DFT results

1. Mn2Sr2OSe2F2 (I4/mmm, No. 139), non-spin-polarized: PBEsol+U (remark: doubtful: it includes the strain energy of another functional's geometry) energy relative to the ferromagnetic start 3290 meV per Mn atom
2. MnS6F2 (C2/m), no spin: BEEF-vdW (remark: doubtful: it includes the strain energy of another functional's geometry) energy relative to the ferromagnetic start 2388 meV per Mn atom